Within DFT-r2SCAN, Ni2CoTa (Pmmn, no. 59) is found to have a net magnetization of 0.00 μB/atom.

Within DFT-r2SCAN, Cu3Y8LiP4O8 (P6_3mc, no. 186) is found to have a K_0 of 125 GPa.

Ti3Pd2C2 (R-3m) was studied in DFT-r2SCAN, where its volume equals 12.7 Å^3/atom.

Fe8GaGe2 (Immm) was studied in DFT-r2SCAN, where its shear elastic modulus equals 39 GPa and its modulus of elasticity in tension equals 107 GPa.

Within DFT-r2SCAN, the (211) surface of Pt7Li4As6 (Im-3m, no. 229) is found to have a work function of 4.31 eV.

Within DFT-r2SCAN, interstitial C (C_i) in Ni12TaSi3 (Im-3m, no. 229) is found to have a binding energy of a single interstitial C atom of -1.98 eV, a V(host + one C atom) − V(host) of 9.0 Å^3 and a net spin moment change of the simulation cell after inserting one carbon atom of 0.00 μB.

The (10-1) surface of RuCoP2 (P2_1/m, no. 11) (NSP calculation) was studied in DFT-r2SCAN, where its surface energy σ equals 1.47 J/m².

Within DFT-r2SCAN, the (10-14) surface of Na2Ba3Sr3Ca2B6N12 (R-3m) (remark: may be polar) is found to have a surface energy σ of 1.02 J/m².

Within DFT-r2SCAN, the (100) surface of Ga5CuO8 (F-43m, no. 216) is found to have a surface energy σ of 0.81 J/m².

Within DFT-HSE06, AlSc7O12 (R-3, no. 148) is found to have a computed energy gap of 6.33 eV.

Within DD-RSH-CAM with spin-orbit coupling, TaScYb2O6 (P2_1/c, no. 14) is found to have a computed energy gap of 2.32 eV.

Be2CdMg2Te5 (P2_1, no. 4) was studied in DFT-HSE06, where its computed energy gap equals 3.12 eV.

Cu5O5N (P-1, no. 2) was studied in r2SCAN+U+rVV10, where its formation energy ΔE_cp relative to the most competing phases equals 101 meV atom⁻¹.

Within DFT-r2SCAN, Zr4CoGa (P4/mcc) is found to have a max. atomic moment of 0.54 μB, a μ_0M of 0.00 T, an unsigned degree of spin polarisation at E_F of 0.00 % and an energetic preference for ferromagnetism over the lowest-lying alternative ordering of -4 meV per magnetic atom.

Within DFT-r2SCAN, SnFe6Sb (P-6m2, no. 187) is found to have a max. atomic moment of 2.77 μB, a μ_0M of 1.64 T, an unsigned degree of spin polarisation at E_F of 44 % and an energetic preference for ferromagnetism over the lowest-lying alternative ordering of 51.5 meV per magnetic atom.

Within DFT-r2SCAN, FeMnYO4 (P2_1/c, no. 14) is found to have a shear elastic modulus of 54 GPa and a modulus of elasticity in tension of 143 GPa.